DFT results

nordenskiöldine (CaSn(BO3)2), interstitial hydrogen; r²SCAN with HSE06 band edges; (1+/1-) thermodynamic transition level above the valence band edge 4.13 eV; (1+/1-) thermodynamic transition level below the conduction band edge 1.75 eV
α-quartz SiO2 (P3221), N on O's site next to interstitial H; r2SCAN; (1+/0) thermodynamic transition level above the valence band edge 0.46 eV